F on O's site in amorphous InGaZnO4 of low density (5.24 g/cm³) (at an O site originally bonded to Ga at 1.82 Å, Zn at 1.90 Å, In at 2.11 Å) was studied in HISS (remark: a learned potential made the glass; not checked against measurements; one site in one model), where its Fermi level, counted upwards from the conduction band minimum, at which the ion takes two electrons and parts into a neutral O vacancy and a distant ion (charge +1) equals -0.14 eV.
Within r2SCAN, F on O's site in amorphous Ga-Zn oxide (Ga:Zn = 1:1) (mean over sites) (remark: a learned potential made the glass; not checked against measurements) is found to have a Fermi level, counted upwards from the conduction band minimum, at which the ion takes two electrons and parts into a neutral O vacancy and a distant ion (charge +1) of 0.31 eV.
Within DD-PBE0, Cl on O's site in amorphous Ga-Zn oxide (Ga:Zn = 1:2) (at an O site originally bonded to Zn at 1.90 Å, Zn at 1.92 Å, Zn at 1.95 Å, Zn at 2.04 Å) (remark: a learned potential made the glass; not checked against measurements; one site in one model; may include the glass's own relaxation; includes a lasting rearrangement of the glass) is found to have a Fermi level, counted upwards from the conduction band minimum, at which the ion takes two electrons and parts into a neutral O vacancy and a distant ion (charge +1) of -0.80 eV.
Within HSE06, chlorine substituting for oxygen in amorphous indium gallium zinc oxide (In:Ga:Zn = 1:2:1) (O site originally coordinated by Zn (1.99 Å), two In (2.16 and 2.23 Å) and Ga (2.18 Å)) (remark: a learned potential made the glass; not checked against measurements; one site in one model; may include the glass's own relaxation) is found to have a Fermi level, counted upwards from the conduction band minimum, at which the ion takes two electrons and parts into a neutral O vacancy and a distant ion (charge +1) of -0.11 eV.
fluorine substituting for oxygen in amorphous indium gallium zinc oxide (In:Ga:Zn = 1:1:2) (first coordination shell of the O site before defect formation: Zn 1.98 Å, In 2.11 Å, Zn 2.13 Å, In 2.21 Å) was studied in HISS (remark: a learned potential made the glass; not checked against measurements; one site in one model), where its Fermi level, counted upwards from the conduction band minimum, at which the ion takes two electrons and parts into a neutral O vacancy and a distant ion (charge +1) equals 0.41 eV.
fluorine substituting for oxygen in amorphous indium gallium zinc oxide (In:Ga:Zn = 1:3:2) (on a threefold-coordinated O site with Ga neighbors at 1.87, 1.87 and 1.88 Å in the pristine host) was studied in HISS (remark: a learned potential made the glass; not checked against measurements; one site in one model), where its Fermi level, counted upwards from the conduction band minimum, at which the ion takes two electrons and parts into a neutral O vacancy and a distant ion (charge +1) equals 0.17 eV.
Within HSE06 (relaxed in HSE06), Cl on O's site in amorphous In-Ga-Zn oxide (In:Ga:Zn = 2:3:1) (at an O site originally bonded to Ga at 1.88 Å, Ga at 2.02 Å, Zn at 2.12 Å, In at 2.22 Å) (remark: a learned potential made the glass; not checked against measurements; one site in one model; includes a lasting rearrangement of the glass) is found to have a Fermi level, counted upwards from the conduction band minimum, at which the ion takes two electrons and parts into a neutral O vacancy and a distant ion (charge +1) of 0.46 eV.
Cl_O in amorphous In-Zn oxide (In:Zn = 2:1) (4-fold O site, pre-defect In–O distances 2.07/2.15/2.23/2.52 Å) was studied in HSE06 (remark: a learned potential made the glass; not checked against measurements; one site in one model; includes a lasting rearrangement of the glass), where its Fermi level, counted upwards from the conduction band minimum, at which the ion takes two electrons and parts into a neutral O vacancy and a distant ion (charge +1) equals 0.68 eV.
F_O in amorphous In-Ga oxide (In:Ga = 1:1) (at an O site with original Ga–O bonds of 1.82 and 2.01 Å and In–O bonds of 2.16 and 2.20 Å) was studied in HSE06 (relaxed in HSE06) (remark: a learned potential made the glass; not checked against measurements; one site in one model), where its Fermi level, counted upwards from the conduction band minimum, at which the ion takes two electrons and parts into a neutral O vacancy and a distant ion (charge +1) equals 0.45 eV.
F_O in amorphous In-Zn oxide (In:Zn = 1:1) (O site with d(O–Zn) = 1.93 Å and d(O–In) = 2.11, 2.13, 2.62 Å in the defect-free cell) was studied in DD-PBE0 (remark: a learned potential made the glass; not checked against measurements; one site in one model), where its Fermi level, counted upwards from the conduction band minimum, at which the ion takes two electrons and parts into a neutral O vacancy and a distant ion (charge +1) equals 0.34 eV.
Within r2SCAN, chlorine substituting for oxygen in amorphous indium gallium zinc oxide (In:Ga:Zn = 1:3:6) (O site with d(O–Ga) = 1.84 Å and d(O–Zn) = 1.99, 2.01, 2.07 Å in the defect-free cell) (remark: a learned potential made the glass; not checked against measurements; one site in one model) is found to have a Fermi level, counted upwards from the conduction band minimum, at which the ion takes two electrons and parts into a neutral O vacancy and a distant ion (charge +1) of 0.49 eV.
Cl_O in amorphous In-Ga oxide (In:Ga = 1:2) (O site originally coordinated by two Ga at 1.94 and 1.97 Å and one In at 2.19 Å) was studied in HSE06 (remark: a learned potential made the glass; not checked against measurements; one site in one model), where its Fermi level, counted upwards from the conduction band minimum, at which the ion takes two electrons and parts into a neutral O vacancy and a distant ion (charge +1) equals 0.87 eV.
Within HSE06, fluorine substituting for oxygen in amorphous indium gallium zinc oxide (In:Ga:Zn = 2:1:3) (threefold O site in the pristine host, with Zn at 1.89 Å and In at 2.05 and 2.12 Å) (remark: a learned potential made the glass; not checked against measurements; one site in one model) is found to have a Fermi level, counted upwards from the conduction band minimum, at which the ion takes two electrons and parts into a neutral O vacancy and a distant ion (charge +1) of 0.97 eV.
Within HSE06 (relaxed in HSE06), chlorine substituting for oxygen in amorphous indium gallium zinc oxide (In:Ga:Zn = 3:2:1) (O site, original bond lengths Ga–O 1.88 Å, Zn–O 1.98 Å, In–O 2.36 and 2.58 Å) (remark: a learned potential made the glass; not checked against measurements; one site in one model) is found to have a Fermi level, counted upwards from the conduction band minimum, at which the ion takes two electrons and parts into a neutral O vacancy and a distant ion (charge +1) of 1.00 eV.
Within HSE06 (relaxed in HSE06), F_O in amorphous Ga-Zn oxide (Ga:Zn = 2:1) (O site originally coordinated by two Ga at 1.84 and 1.88 Å and one Zn at 1.96 Å) (remark: a learned potential made the glass; not checked against measurements; one site in one model; includes a lasting rearrangement of the glass) is found to have a Fermi level, counted upwards from the conduction band minimum, at which the ion takes two electrons and parts into a neutral O vacancy and a distant ion (charge +1) of 0.31 eV.
fluorine substituting for oxygen in amorphous indium gallium zinc oxide (In:Ga:Zn = 5:1:6) (O site with Zn–O bonds of 1.97 and 2.33 Å and In–O bonds of 2.05 and 2.12 Å before substitution) was studied in r2SCAN (remark: a learned potential made the glass; not checked against measurements; one site in one model; includes a lasting rearrangement of the glass), where its Fermi level, counted upwards from the conduction band minimum, at which the ion takes two electrons and parts into a neutral O vacancy and a distant ion (charge +1) equals 0.65 eV.